DFT results

compound, symmetry, system, theory, N(E) within ~0.4 eV of E_F [states/eV per atom]
Ta4C3Si, No. 194, -, GGA-PBEsol, 0.370
HfZr2N3, No. 12, +2.25% shear strain between [100] and [010], optB88-vdW, 0.312